Calculated properties

Formula  Symmetry  Method  RPA-corrected average energy of a set of vacancies [eV]
V-Co compound VCo  Pm-3m  r²SCAN with the RPA's correction  2.24
iron cobalt silicide (Fe3Co4Si)  I4/mmm  r²SCAN with the RPA's correction  1.26